Crystal, Space group, Functional, Computed band gap [eV]
monoclinic Sc3Bi2Te, No. 15, WC, 0.00
tetragonal Mg2ScTiRh2Pt2, No. 111, HSE06, 0.00